Computed values

r²SCAN+rVV10 run on Ti2MnNiGeSi (space group Pmn2_1) finished: magnetic moment per atom = 0.00 μB per atom